DFT results

When rubidium tantalum niobium oxide (Rb2TaNbO6) (Fm-3m) is calculated with r2SCAN meta-GGA, the nearest neighbours (Nb–O) is 2.02 Å, the nearest neighbours (Ta–O) is 2.02 Å and the nearest neighbours (Rb–O) is 2.85 Å.